- Ga1 Nb6 Pd1 in Pm$\bar{3}$, No. 200: BEEF-vdW electronic density of states near the Fermi level (within about 0.4 eV) 1.255 states/eV per atom
- InGa2As3 in P-4m2: r2SCAN meta-GGA lattice constant a 4.105 Å, lattice parameter c 17.51 Å
- As4 Ca1 Hf1 Y2 in P2/m, No. 10: DFT (PBEsol) electronic density of states near the Fermi level (within about 0.4 eV) 0.172 states/eV per atom
- Ga6Te3SeS2 in Cm, sheet, 1 layer: HSE12s calculated energy band gap 2.43 eV